First-principles data

When an adlayer of NO on Si-terminated hexagonal MoSi2(10-11) (1.07 nm² cell) is calculated with RPBE//rev-vdW-DF2 (remark: not checked against measurements; the surface itself rearranges), the mean adsorption energy per adsorbate (negative if bound) (8.4 per nm²) is -1.09 eV.